DFT results

crystal; space group; case; method; remark; result
low-density a-InGaZnO4 (ρ = 4.75 g/cm³); -; O atom (bonded to 2 In and 1 Ga at 1.84 to 2.41 Å), defect-free, quenched sample 2; LAK on r²SCAN geometries; "such values missed their lab check; a learned potential made the glass"; NQCC C_Q for ¹⁷O -4.43 MHz
carbon incorporated interstitially at the asymmetric Σ75 (3 -4 0)/(2 -11 10) interface between CsCl-type NiAl grains misoriented by 52.2°; -; site ranked 35 of 108 from the most stable by a learned potential, 0.81 solute atoms per nm²; PBEsol + Landauer transport; "the same calculation in r2SCAN missed its lab check on pure metals' clean boundaries; may depend on the cell's size; may not be converged"; "ΔRA relative to the clean boundary 0.091 fΩ m²; specific resistance (resistance × area) 0.780 fΩ m²; R̄ (incident from (3 -4 0) grain) 44.4 %; R̄ (incident from (2 -11 10) grain) 44.8 %; ballistic Landauer conductance per unit area 0.5725 ×10¹⁵ S/m²"
elementary step SiF2CH3* + * → SiFCH3* + F* on C54-TiSi2(111) with Si termination; -; -; rev-vdW-DF2; this method missed its lab check; intrinsic activation energy of the surface step, from the adsorbed reactant 0.32 eV
surface reaction SiH3N(CH3)2_ads → N(CH3)2_ads + SiH3_ads over W(110); -; -; rev-vdW-DF2; not checked against measurements; reaction energy with each species adsorbed separately -0.17 eV
aluminum at the symmetric [1-10] tilt boundary Σ3 (112) of fcc rhodium; -; 1.41 solute atoms per nm²; RPBE; the same calculation in r2SCAN missed its lab check; most negative segregation energy among the sites, from the most stable site in bulk Rh (negative = attractive) -0.09 eV
ZrO2; P42/nmc, #137; Pb_Zr center; r²SCAN; -; "QTAIM charge of the Pb atom with the defect in the 0 charge state 2.22 e; QTAIM charge of the Pb atom with the defect in the -2 charge state 1.45 e"
hydrogen adatom on a free-standing trigonal-prismatic (2H) MoTe2 monolayer; -; -; dielectric-dependent range-separated hybrid r²SCAN; -; "equilibrium charge state at midgap 1 e; maximum stable charge state 1 e; minimum stable charge state -1 e"
TiCl4 adsorbed on chlorinated monoclinic HfO2(-111), with 2.3 terminal Cl and 6.9 bridging Cl per nm²; -; coverage 0.76 per nm², intact; r²SCAN+rVV10; -; "surface deformation energy 0.00 eV; adsorbate preparation energy 0.00 eV; ΔE_int of the deformed adsorbate and slab -0.38 eV; ΔEc,nl on adsorption (nonlocal dispersion term) -0.29 eV; change in zero-point energy upon adsorption 0.01 eV; highest harmonic vibrational frequency of the adsorbate 507 cm⁻¹"
Mn-decorated Σ3 (112)[1-10] coherent twin boundary of bcc Mo; -; substituting for Mo, 2.74 solute atoms per nm²; GGA-PBEsol; the functionals differ on the solute's moment; magnetic moment at the Mn solute site 2.40 μB
amorphous In-Ga-Zn-O (In:Ga:Zn = 1:3:2); -; O atom (of those within 4 Å) whose 1s level changes most at an O vacancy (charge +2); r²SCAN with a full core hole; "such values missed their lab check; a learned potential made the glass; some sites include a lasting rearrangement of the glass"; "⟨E_onset⟩ of the O K edge (mean of 3 sites coordinated to 1 In + 2 Ga + 1 Zn, σ_abs = 0.25 Mb, broadening 1 eV, aligned to exp. ZnO peak) 532.47 eV; centre of gravity of the oxygen K-edge absorption spectrum over 528–548 eV, with 1 eV broadening and calibration to the measured peak of ZnO, averaged across 16 sites 538.56 eV; min E_centroid across 16 sites for O K-edge XAS (528–548 eV, 1 eV broadening, calibrated on the measured ZnO peak) 538.17 eV; O K-edge XANES centroid energy (max. of 16 sites, range 528–548 eV, broadening 1 eV, calibrated to the expt. ZnO peak) 538.88 eV; O K-edge centroid scatter (1σ, 16 sites) 0.23 eV; centre of gravity of the oxygen K-edge absorption spectrum in the range 528–548 eV (broadened by 1 eV, calibrated to the experimental ZnO peak), mean for the 5 sites with 2 Ga and 1 Zn nearest neighbours 538.55 eV"
the gas-phase dissociation CdMe⁻ → Cd + CH3⁻; -; -; ωB97M-V//ωB97X-D3(BJ); not checked against measurements; dissociation energy at 0 K 1.36 eV
dissociative electron ionisation of an isolated AlO(OH) molecule into Al(OH)⁺, atomic oxygen and 2 outgoing electrons; -; -; B2GP-PLYP-D3(BJ)//ωB97X-D3(BJ); not checked against measurements; Eth (thermochemical, 0 K) 13.25 eV
clean Cu(111) vs. amorphous HfO2 with 6.7 OH/nm²; -; "initial uptake of tetrakis(tert-butoxo)hafnium after the inhibitor trimethoxy(propyl)silane (100 Pa; a full layer wherever it stays), precursor at 10 Pa"; transition-state theory on optB88-vdW//r²SCAN+rVV10 (no better than guessing on published processes); "r2SCAN+rVV10 missed its lab check on sticking probabilities; first steps on ideal surfaces, not a film's selectivity; one patch of a glass that a learned potential made; this approach missed its lab check on selectivity"; log10 of the ratio of the uptake rate on Cu(111) to that on HfO2 at 150 °C 35.7
subsurface interstitial H under the Si-terminated tetragonal MoSi2(112) surface; -; the most weakly bound atom of an adsorbed layer of 9.7 H atoms/nm² (8 per cell), with the others left on the surface, most stable site up to 2.15 Å deep; rev-vdW-DF2; this method missed its lab check on pure metals; ΔE relative to on-surface H 1.06 eV
NiPdP; P-62m, #189; r2SCAN structure; HSE06 + Boltzmann transport with a constant relaxation time; "the same calculation in r2SCAN missed its lab check on Hall coefficients for a constant mean free path; a component's sign depends on the scattering that is assumed"; "ordinary RH at 295 K (H ∥ a, low-field limit, negative if electron-like) 3.01 ×10⁻¹⁰ m³/C; weak-field ordinary Hall constant at 295 K for a c-axis field (positive if hole-like) -2.66 ×10⁻¹⁰ m³/C; orientationally averaged weak-field ordinary Hall coefficient at 295 K 1.12 ×10⁻¹⁰ m³/C"
cubic BAs; F-43m; As on B's site, charge +2, atom: As with 4 As at 2.35 Å, part of the defect; PBEsol ΔSCF on r²SCAN geometries; "such values missed their lab check; less sure, as charge may have moved towards the hole"; binding-energy shift of the As 3d photoemission peak from its position in the defect-free material 1.61 eV